First-principles data

At the GGA-PBEsol level, rock-salt NbC [Fm-3m] shows an electronic density of states near the Fermi level (within about 0.2 eV) of 0.362 states/eV per atom, a mean Fermi speed of 8.192 10⁵ m/s, an arithmetic mean of the Voigt and Reuss shear moduli of 212.9 GPa, a Hill Young's modulus E_H of 523.3 GPa, a c11 of 716.8 GPa and a c12 of 124.2 GPa. Measurements on NbC (Fm-3m) find a shear modulus of 182 GPa, a Young's modulus of 580 GPa, a C11 of 620 GPa (rock salt, single crystal) and a C12 of 200 GPa (rock salt, single crystal).
At the PBE0 level, LiI (lithium iodide) [Fm-3m] (uniaxial ε_[001] = +2%, ε_⊥ = 0) shows a theoretical electronic band gap of 5.96 eV. Experimentally, unstrained LiI (Fm-3m) has a band gap of 5.9 eV.
According to MACE-MPA-0+D3(BJ) (machine-learned potential), rock-salt CaSe [Fm-3m] (+2% uniaxial strain along [001]) has a cell volume per atom of 25.9 Å³/atom.
According to LDA, AlIn2ScN4 [Cmmm] has an E_form of -0.85 eV/atom.